First-principles data

According to DFT (r2SCAN), cubic Co₈ZnAl₇ (space group Pm3̄m) has a net magnetization of 0.0 μ_B/atom.